Q: What does LAK on r2SCAN geometries give for an O atom (bonded to 1 In, 2 Ga and 1 Zn; 3.44 Å from the defect) at an O vacancy (charge 0; the missing O was bonded to 2 In and 1 Zn; nearest metals In at 1.6 Å, In at 1.7 Å, Zn at 2.2 Å, Ga at 3.2 Å and Zn at 3.3 Å) in low-density a-InGaZnO4 (ρ = 5.24 g/cm³) (remark: such values missed their lab check; a learned potential made the glass)?
A: The ¹⁷O quadrupolar coupling constant C_Q is 3.64 MHz.

Task: estimate the r2SCAN result for an O atom (bonded to 1 In and 2 Ga at 1.84 to 2.09 Å) in amorphous phase of In-Ga-Zn-O with 1:3:2 cation stoichiometry (sample 4, generated by quenching, no defect introduced) (remark: such values missed their lab check; a learned potential made the glass).
Answer: ¹⁷O quadrupolar coupling constant C_Q 5.54 MHz and EFG asymmetry parameter η 0.19

Q: What does HSE06 on r2SCAN geometries give for an O atom (bonded to 3 Ga and 1 Zn at 1.83 to 2.11 Å) in amorphous phase of In-Ga-Zn-O with 1:3:6 cation stoichiometry (sample 2, generated by quenching, no defect introduced) (remark: such values missed their lab check; a learned potential made the glass)?
A: The ¹⁷O quadrupolar coupling constant C_Q is 2.90 MHz.

Task: estimate the LAK on r2SCAN geometries result for an O atom (bonded to 3 In and 1 Zn; 3.04 Å from the defect) at interstitial H (charge -1; as a hydroxyl; nearest metals In at 2.7 Å, In at 2.8 Å, In at 2.9 Å, In at 3.0 Å and Zn at 3.1 Å) in amorphous phase of In-Ga-Zn-O with 3:1:1 cation stoichiometry (remark: such values missed their lab check; a learned potential made the glass; metals trap two of the electrons, and in HSE06 such forms are almost never as stable as charge +1; includes a lasting rearrangement of the glass).
Answer: ¹⁷O quadrupolar coupling constant C_Q 2.45 MHz

Task: estimate the LAK on r2SCAN geometries result for an O atom (bonded to 3 In and 1 Zn; 3.23 Å from the defect) at an O vacancy holding one H (charge +1; as H on metal; the missing O was bonded to 3 In and 1 Zn; nearest metals In at 2.0 Å, In at 2.3 Å, In at 2.5 Å, Zn at 2.6 Å and Zn at 2.6 Å) in amorphous In-Zn-O with In:Zn = 1:1 (remark: such values missed their lab check; a learned potential made the glass).
Answer: ¹⁷O quadrupolar coupling constant C_Q 2.15 MHz

Q: What does r2SCAN give for an O atom (bonded to 4 In; 3.49 Å from the defect) at interstitial H (charge +1; as a hydroxyl; nearest metals In at 2.7 Å, In at 2.8 Å, In at 2.8 Å, Ga at 3.0 Å and In at 3.2 Å) in amorphous In-Ga-O with In:Ga = 3:1 (remark: such values missed their lab check; a learned potential made the glass; includes a lasting rearrangement of the glass)?
A: The ¹⁷O quadrupolar coupling constant C_Q is -2.62 MHz and the EFG asymmetry parameter η is 0.21.

Q: What does LAK on r2SCAN geometries give for an O atom (bonded to 2 In and 2 Zn; 3.32 Å from the defect) at interstitial H (charge -1; as H on metal; nearest metals Zn at 1.7 Å, Zn at 1.8 Å, Zn at 2.2 Å, Zn at 2.7 Å and Zn at 2.9 Å) in amorphous phase of In-Ga-Zn-O with 1:1:4 cation stoichiometry (remark: such values missed their lab check; a learned potential made the glass; usually not the lowest form at this charge)?
A: The ¹⁷O quadrupolar coupling constant C_Q is 1.66 MHz.

Q: What does LAK on r2SCAN geometries give for an O atom (bonded to 1 In, 1 Ga and 2 Zn; 2.72 Å from the defect) at an O vacancy holding one H (charge -1; as H on metal; the missing O was bonded to 2 In and 2 Zn; nearest metals Zn at 2.0 Å, Zn at 2.1 Å, In at 2.1 Å, In at 2.3 Å and In at 3.7 Å) in amorphous phase of In-Ga-Zn-O with 5:1:6 cation stoichiometry (remark: such values missed their lab check; a learned potential made the glass; metals trap two of the electrons, and in HSE06 such forms are almost never as stable as charge +1; includes a lasting rearrangement of the glass)?
A: The ¹⁷O quadrupolar coupling constant C_Q is 1.44 MHz.

Task: estimate the r2SCAN result for an O atom (bonded to 1 In, 1 Ga and 2 Zn; 3.05 Å from the defect) at an O vacancy (charge 0; the missing O was bonded to 1 In, 1 Ga and 1 Zn; nearest metals Ga at 1.6 Å, Zn at 1.6 Å, In at 2.0 Å, In at 3.5 Å and Ga at 3.6 Å) in amorphous phase of In-Ga-Zn-O with 2:1:2 cation stoichiometry (remark: such values missed their lab check; a learned potential made the glass).
Answer: ¹⁷O quadrupolar coupling constant C_Q 2.72 MHz and EFG asymmetry parameter η 0.66

Task: estimate the r2SCAN result for an O atom (bonded to 3 In; 3.16 Å from the defect) at interstitial H (charge -1; as H on metal; nearest metals In at 1.9 Å, In at 2.2 Å, In at 2.5 Å, In at 3.4 Å and In at 3.6 Å) in amorphous phase of In-Ga-Zn-O with 10:1:1 cation stoichiometry (remark: such values missed their lab check; a learned potential made the glass; usually not the lowest form at this charge; includes a lasting rearrangement of the glass).
Answer: ¹⁷O quadrupolar coupling constant C_Q 4.54 MHz and EFG asymmetry parameter η 0.30

Task: estimate the LAK on r2SCAN geometries result for an O atom (bonded to 4 In; 2.63 Å from the defect) at an O vacancy (charge 0; the missing O was bonded to 3 In and 1 Zn; nearest metals In at 1.7 Å, In at 2.1 Å, Zn at 2.4 Å, In at 2.7 Å and Zn at 3.1 Å) in amorphous phase of In-Ga-Zn-O with 4:2:3 cation stoichiometry (remark: such values missed their lab check; a learned potential made the glass; it may ionize in a larger cell).
Answer: ¹⁷O quadrupolar coupling constant C_Q -3.85 MHz

Q: What does LAK on r2SCAN geometries give for an O atom (bonded to 1 In and 2 Zn at 1.91 to 2.07 Å) in amorphous phase of In-Ga-Zn-O with 3:1:2 cation stoichiometry (sample 5, generated by quenching, no defect introduced) (remark: such values missed their lab check; a learned potential made the glass)?
A: The ¹⁷O quadrupolar coupling constant C_Q is 3.97 MHz.

Task: estimate the LAK on r2SCAN geometries result for an O atom (bonded to 3 In and 1 Ga at 1.88 to 2.41 Å) in amorphous phase of In-Ga-Zn-O with 4:1:1 cation stoichiometry (sample 1, generated by quenching, no defect introduced) (remark: such values missed their lab check; a learned potential made the glass).
Answer: ¹⁷O quadrupolar coupling constant C_Q -3.29 MHz

Task: estimate the LAK on r2SCAN geometries result for an O atom (bonded to 4 In at 2.16 to 2.37 Å) in amorphous In-Zn-O with In:Zn = 2:1 (sample 2, generated by quenching, no defect introduced) (remark: such values missed their lab check; a learned potential made the glass).
Answer: ¹⁷O quadrupolar coupling constant C_Q -2.37 MHz

Task: estimate the r2SCAN with semicore states result for an O atom (bonded to 3 Ga at 1.88 to 1.97 Å) in amorphous Ga2O3 (defect-free, quenched sample 1) (remark: such values missed their lab check; a learned potential made the glass).
Answer: ¹⁷O quadrupolar coupling constant C_Q 3.59 MHz

Task: estimate the r2SCAN result for an O atom (bonded to 1 In and 3 Zn at 1.97 to 2.14 Å) in amorphous In-Ga-Zn oxide (In:Ga:Zn = 2:1:3) (defect-free, quenched sample 1) (remark: such values missed their lab check; a learned potential made the glass).
Answer: ¹⁷O quadrupolar coupling constant C_Q -2.51 MHz and EFG asymmetry parameter η 0.30

Q: What does r2SCAN give for an O atom (neighbours Ga at 1.84 Å (which has 4 O), Ga at 1.90 Å (5 O), Ga at 1.91 Å (3 O); 2.96 Å from the defect) at an O vacancy (charge 0; the missing O was bonded to 1 In and 2 Ga; nearest metals Ga at 1.3 Å, Ga at 1.7 Å, In at 2.5 Å, Ga at 3.1 Å and Ga at 3.4 Å) in amorphous phase of In-Ga-Zn-O with 1:4:1 cation stoichiometry (remark: such values missed their lab check; a learned potential made the glass; the sign means little, as η is near 1)?
A: The ¹⁷O quadrupolar coupling constant C_Q is 5.35 MHz and the EFG asymmetry parameter η is 0.88.

Q: What does HSE06 on r2SCAN geometries give for an O atom (bonded to 1 In and 3 Zn; 3.23 Å from the defect) at interstitial H (charge -1; as H on metal; nearest metals Zn at 1.7 Å, Zn at 1.7 Å, Zn at 2.9 Å, In at 2.9 Å and Zn at 3.1 Å) in amorphous In-Zn-O with In:Zn = 1:3 (remark: such values missed their lab check; a learned potential made the glass; usually not the lowest form at this charge)?
A: The ¹⁷O quadrupolar coupling constant C_Q is 4.65 MHz.

Task: estimate the r2SCAN result for an O atom (bonded to 4 In; 2.77 Å from the defect) at an O vacancy holding two H (charge +2; as one H on metal and a hydroxyl; the missing O was bonded to 1 In and 2 Ga; nearest metals Ga at 1.6 Å, In at 2.1 Å, Ga at 2.7 Å, Ga at 3.0 Å and In at 3.2 Å) in amorphous In-Ga-O with In:Ga = 1:1 (remark: such values missed their lab check; a learned potential made the glass; the sign means little, as η is near 1).
Answer: ¹⁷O quadrupolar coupling constant C_Q 2.05 MHz and EFG asymmetry parameter η 0.90

Q: What does r2SCAN with semicore states give for an O atom (bonded to 1 In and 2 Ga at 1.80 to 2.20 Å) in amorphous In-Ga-Zn oxide (In:Ga:Zn = 2:1:1) (defect-free, quenched sample 5) (remark: such values missed their lab check; a learned potential made the glass)?
A: The ¹⁷O quadrupolar coupling constant C_Q is 5.10 MHz.

Q: What does LAK on r2SCAN geometries give for an O atom (bonded to 1 Ga and 2 Zn at 1.83 to 1.93 Å) in amorphous phase of In-Ga-Zn-O with 1:1:2 cation stoichiometry (sample 4, generated by quenching, no defect introduced) (remark: such values missed their lab check; a learned potential made the glass)?
A: The ¹⁷O quadrupolar coupling constant C_Q is 4.82 MHz.

Q: What does r2SCAN give for an O atom (bonded to 3 In at 2.01 to 2.10 Å) in amorphous In2O3 (defect-free, quenched sample 1) (remark: such values missed their lab check; a learned potential made the glass)?
A: The ¹⁷O quadrupolar coupling constant C_Q is 6.40 MHz and the EFG asymmetry parameter η is 0.12.